First-principles data

When As substituting for Sn in Au5Sn in R32 (1 in 4) is calculated with PBEsol (remark: doubtful), the electronic DOS in a window of about ±0.4 eV centered on the Fermi energy is 0.277 states/eV per atom.
We ran PBE on InCu₃O₂(0001) surface in R3̄m, no. 166 (t_film = 13.1 Å) and found that its electron affinity χ is 3.92 eV.
When YScSi₂O₇ in C2, no. 5 is calculated with PBEsol, the ΔH_f is -3.31 eV atom⁻¹.
We ran r²SCAN on NiAs-type CrSb(101̄0) surface (t_film = 10.4 Å) (remark: doubtful: it includes the strain energy of another functional's geometry) and found that its surface energy is 0.93 J m-2.